Calculated properties

* MgHf3N4 in Pm-3m, +1.2% shear strain between [001] and [110]: PET-OMAD-S (machine-learned potential) (remark: without LO-TO splitting) maximum zone-center phonon frequency (no LO-TO splitting) 540 cm^-1
* La3Y3Zn3AlGa2 in Imm2: DFT (r2SCAN) density 5.798 g/cm^3, average distance from each atom to its closest neighbor 3.162 Å, unit-cell parameter a 5.205 Å, unit-cell parameter b 15.63 Å, lattice parameter c 7.363 Å, average distance between Al and its 8 nearest neighbours 3.207 Å
* Ni3Nb in P63/mmc, no. 194: DFT-PBEsol electrical resistivity at 300 K 25.3 micro-ohm cm
* MoN2F4 in P-1, no. 2, +1.6% strain applied along the [100] axis: HISS net spin moment 0.29 Bohr magnetons per atom